formula, space group, system, measured, method, remark, result
tetragonal CdBe4S4Se, #119, -, -, DFT-PBEsol, doubtful, electron effective mass m* 0.38 m₀
rock-salt SrO, -, uniaxial [111] strain of -1.6%, unstrained SrO (Fm-3m): band gap = 5.77 eV, DFT (r2SCAN), -, theoretical E_gap 3.77 eV
tetragonal MgZnGeS4, #82, uniaxial [110] strain of -1.2%, -, hybrid DFT (HSE06), -, theoretical smallest direct gap 3.513 eV
monoclinic CdAsO2Cl, #11, -, -, DFT (r2SCAN), -, volumetric mass density 4.992 g/cm³; average nearest-neighbor distance 2.064 Å; a-axis length 6.233 Å; cell parameter along the b axis 3.934 Å; c-axis lattice parameter 7.128 Å; β (conventional cell) 104.1 deg